MoGeSi [P21/m], (010) surface, 6.8 Å film
functional: PET-OMAD-S (machine-learned potential)
γ_surf: 2.2 J/m²